DFT-r2SCAN run on Ge1 Nb1 Si1 Ti1 [Cm], neutral interstitial H atom (H_i), calculated in a cell of 32 atoms finished: maximum atomic displacement in the host lattice = 0.260 Å
SCAN run on Mg1 O2 Zn1 [R-3m], neutral interstitial H atom (H_i), 28-atom simulation cell, with respect to the elemental phases (remark: doubtful: it includes the strain energy of another functional's geometry) finished: formation energy = 3.31 eV
DFT-PBE run on WGeSi [Cmmm], (100) surface, 4.7 Å film finished: surface energy per unit area = 1.78 J/m²
DFT-PBE run on Al2 Sc1 Ta1(100) surface [Pmn2_1], 7.6 Å thick film finished: average DOS within approximately ±0.2 eV of the Fermi level = 0.833 states/eV per atom
DFT-r2SCAN run on Sc4InN5 [I4/mmm], (110) surface, 4.5 Å film finished: CBM depth below vacuum = 2.39 eV
DFT-PBEsol run on Bi1 Sb1 Se1 Te2, sheet finished: CBM depth below vacuum = 4.47 eV
DFT-r2SCAN run on C1 Ge3 Si2 Sn2(010) surface [Cm], 9.7 Å thick film (remark: doubtful: it includes the strain energy of another functional's geometry) finished: surface energy per unit area = 0.54 J/m²
MACE-MPA-0+D3(BJ) (machine-learned potential) run on Cd2TeS [P-4m2] finished: volume per atom = 29.8 Å³ per atom
DFT-PBE run on Pb3 S2 Se1 [I4/mmm] finished: unit-cell parameter a = 4.302 Å, unit cell dimension c = 18.23 Å, mass per unit volume = 7.528 g cm⁻³, ⟨dNN⟩ = 2.995 Å, shortest interatomic distance d_min = 2.972 Å
PET-OMat-S (machine-learned potential) run on Al5 As4 Sb1 [R3m], Ge replacing Al (Ge_Al) (site 1 of 5), substituted fraction x = 1/20 finished: substitutional energy = 1.25 eV
DFT-PBE run on Co1 Ni3 Si8 [P4/mmm], Cu replacing Ni (Cu_Ni) (site 1 of 2), substituted fraction x = 1/12 finished: average DOS within approximately ±0.4 eV of the Fermi level = 0.262 states/eV per atom
PBE0@PBE run on Al1 Ga1 Sb2(11-20) surface [R3m], 11.0 Å thick film finished: calculated direct band gap = 1.773 eV